Calculated properties

Compound & Space group & Case & Method & Remark & Work function [eV] \\
\hline
AuBaGe₂ & No. 63 & (001) slab, 8.9 Å film & r²SCAN & - & 3.43 \\
V2Ni3 & Cmcm & (100) surface, 19.0 Å film & HSE06 & doubtful & 4.10 \\
SrZn2In & R3m & (11-20) surface, 4.4 Å film & vdW-DF3-opt1 & - & 3.79 \\
PdZr₂Ge₂ & No. 127 & (100) slab, 9.9 Å film & r²SCAN & - & 3.46 \\
CuRhSr₂O₆ & - & (100) slab, about 10 Å thick, with S for the outermost O & LDA & - & 5.76 \\
InCo₈ & No. 139 & (001) slab, 5.3 Å film & PBEsol & - & 4.63 \\
Sc2Ru3In & Cmmm & (100) surface, 6.6 Å film & PBEsol & - & 4.43 \\
AlRh₂Mg & No. 123 & (110) slab, 4.2 Å film & r2SCAN+SOC & - & 4.39 \\
AlAuTa₂ & No. 99 & (110) slab, 6.0 Å film & HSE06 & - & 4.56 \\
InSn3 & P63/mmc & (0001) surface, 10.9 Å film & HSE06 & - & 4.09 \\
In₃CuPt₂La₃ & No. 189 & (101̄0) slab, 6.7 Å film & HSE06 & - & 2.61 \\
IrNb₄Ti₄ & No. 139 & (100) slab, 9.6 Å film & r²SCAN & - & 3.49 \\
AuPd₂Ca₃ & No. 65 & (010) slab, 7.4 Å film & PBEsol & - & 3.07 \\
InAuMgCa & No. 36 & (010) slab, 5.2 Å film & PBEsol & - & 2.96 \\
InCuAgHf & No. 216 & (110) slab, 13.8 Å film & PBEsol & doubtful: the cells may differ in a second way, such as a distortion that only some of them made, so their differences needn't come from the stated change & 4.41 \\
Pt₃CaP & No. 107 & (100) slab, 6.0 Å film & r²SCAN & - & 4.11 \\
IrZr₂P & No. 11 & (001) slab, 7.1 Å film & LDA & - & 2.36 \\
InZnZr₄ & No. 12 & (100) slab, 14.6 Å film & vdW-DF-C09 & - & 2.97 \\
Zn₈Ta & No. 139 & (110) slab, 11.6 Å film & HISS & - & 4.25 \\
CrNb₂TaN₂ & No. 129 & (100) slab, 7.6 Å film & r²SCAN & doubtful & 3.73 \\
TaTi₂Ge & No. 123 & (110) slab, 9.4 Å film & HSE06 & - & 4.59 \\
Sc₅Se₄S & No. 87 & (100) slab, 8.5 Å film & WC & - & 2.83 \\
PtIr₂ & No. 63 & (001) slab, 9.6 Å film & vdW-DF & - & 5.48 \\
SiSbSe₃ & - & neutral antimony vacancy defect in a sheet, 30-atom cell & mBEEF & doubtful & 5.98 \\